rocksalt GaN(110) slab, 7.5 Å thick film; EV93; work function: 4.06 eV [lab value: GaN (P63mc): work function 4.1 eV]
Co3PtNi2, (001) film, about 10 Å thick, with Cu for the outermost Co; PBEsol; mean distance to the nearest neighbour: 2.480 Å; height between the outermost atoms: 8.917 Å; distance from a replaced site to the nearest atom of the rest of the film: 2.539 Å
O<sub>6</sub>RuTeTl(11-20) slab (space group P312), 5.3 Å thick film; HISS (remark: doubtful); ionization potential: 7.73 eV
Al<sub>5</sub>IrRh<sub>4</sub> (space group P4/mmm); MS-PBEl; density of states within about 0.4 eV of the Fermi level: 0.301 states/eV per atom